First-principles data

hydroxylated α-cristobalite SiO2(101) with 4.9 single silanols per nm², reaction O-Cu(acac)* + HCOOH → O-Cu(O2CH)* + Hacac (co-reactant's ligand exchange; following O-H* + Cu(acac)2 → O-Cu(acac)* + Hacac; the grafted Cu is bonded to one O of the surface), 1.63 nm² supercell / r2SCAN+rVV10 / Bader partial charge of the reacting copper atom at the transition state: 1.27 e / Bader partial charge of the reacting hydrogen atom at the transition state: 0.65 e